First-principles data

[r2SCAN+U] BaFe(PO4)(OH) [P212121]: average Bader volume of Ba = 23.2 Å³, average Bader volume of Fe = 10.9 Å³, average Bader volume of H = 1.8 Å³, average Bader volume of P = 2.8 Å³, average Bader volume of O = 14.5 Å³
[r2SCAN shifted to the HSE06 gap] triclinic CuTaO3F [#2]: refractive index in the long-wavelength limit = 1.90, optical dielectric constant = 3.62, optical constant n at 589 nm = 1.94, birefringence in the long-wavelength limit = 0.224, birefringence (λ = 589 nm) = 0.243, Abbe coefficient = 35
[DFT (r2SCAN)] monoclinic LaMoN3 [#15]: bulk elastic modulus = 90 GPa
[r2SCAN+rVV10] HgBiSb [P21/m]: single-crystal elastic constant C11 = 18.4 GPa, single-crystal elastic constant C12 = 6.3 GPa, single-crystal elastic constant C13 = 12.6 GPa, single-crystal elastic constant C22 = 42.8 GPa, single-crystal elastic constant C23 = 19.1 GPa, single-crystal elastic constant C33 = 32.9 GPa
[DFT (r2SCAN)] rhombohedral Ba2In15Bi2 [#166]: reflectance at 450 nm = 78 %, reflectance at 550 nm = 76 %, reflectance at 633 nm = 77 %, reflectance at 650 nm = 77 %
[r2SCAN+U] monoclinic ZnVO(PO4) [#15]: dE_g/dP = -1.7 meV/GPa, calculated ∂Eg/∂(ln V) = 0.25 eV, calculated direct band gap deformation potential ∂Eg,dir/∂ln V = -0.50 eV, slope of ln(magnetic moment) vs. ln(volume) = 0.20, bulk modulus (K) = 143 GPa
[hybrid DFT (HSE06)] monoclinic NaCa2ScCl8 [#10]: calculated band gap Eg = 5.4 eV
[DFT (r2SCAN)] monoclinic La3Y7 [#12]: Bader partial charge averaged over La sites = -0.05 e, Bader partial charge averaged over Y sites = 0.02 e